Computed values

1. SmHoO2Se [P2_1/m, No. 11]: r2SCAN mh* (∥ b) 0.34 m_e, hole effective mass mh* at 5° to the [101] axis 2.4 m_e, hole effective mass mh* at 4° to the [10−1] axis 15 m_e
2. Mg2AuBi [P4/mmm, No. 123]: r2SCAN distance between the nearest magnesium and gold atoms 2.83 angstrom, distance between the nearest magnesium and bismuth atoms 3.35 angstrom
3. Mg4(CN2)N2 [Pnma, No. 62]: r2SCAN electric field gradient Vzz at C -4.14 ×10²¹ V/m², EFG asymmetry parameter η at the C site 0.09
4. aravaipaite (Pb3AlF9·H2O) [P-1, No. 2]: r2SCAN C24 3.7 GPa, C25 0.4 GPa, C26 0.7 GPa, C34 4.9 GPa, C35 -4.1 GPa, C36 -3.4 GPa
5. VNi3Pd2 [Cmmm]: r2SCAN volume-specific absorption cross-section σ_abs/V of a small sphere in H₂O (400–700 nm) 9.1 μm²/μm³, volume-specific absorption cross-section σ_abs/V of a small sphere in H₂O (700–1350 nm) 2.3 μm²/μm³
6. ScMg3Au12 [P4/mmm]: r2SCAN electric field gradient Vzz at Sc 0.58 ×10²¹ V/m², EFG asymmetry parameter η at the Sc site 0.00, Sc NQCC (absolute value) 3.08 MHz, highest NQR transition frequency for Sc 0.660 MHz
7. K3CuTe2 [R-3c]: r2SCAN+rVV10 ΔE_hull 58 meV atom⁻¹, cohesive energy (E_coh) 2.88 eV atom⁻¹, ρ_calc 3.04 g cm⁻³, ΔHf (incl. SOC) -0.893 eV atom⁻¹
8. Ca3Ni2Sn7 [Cmmm, No. 65]: r2SCAN volume-specific absorption cross-section σ_abs/V of a small sphere in H₂O (400–700 nm) 15 μm²/μm³, volume-specific absorption cross-section σ_abs/V of a small sphere in H₂O (700–1350 nm) 5.7 μm²/μm³